First-principles data

At the r2SCAN+SOC level, hexagonal ScTe (space group P63/mmc) shows a density of states within about 0.4 eV of the Fermi level of 0.661 states/eV per atom.
According to rMS-RPBEl, a neutral C interstitial in ScPtZn (space group P31m) (27-atom cell) has a density of states within about 0.4 eV of the Fermi level of 0.570 states/eV per atom.
According to r2SCAN+rVV10, a neutral Pd-on-Ag antisite in FePd9Ag2 (space group P4/mmm) (24-atom cell) has a density of states within about 0.4 eV of the Fermi level of 0.892 states/eV per atom, a spin polarisation near the Fermi level of -26.35 %, a net spin moment of the cell of 12.01 μB and a largest spin moment on one atom of 3.622 μB.
At the SG4 level, monoclinic Ti2V2Si2C (space group Cm) shows a density of states within about 0.4 eV of the Fermi level of 0.677 states/eV per atom.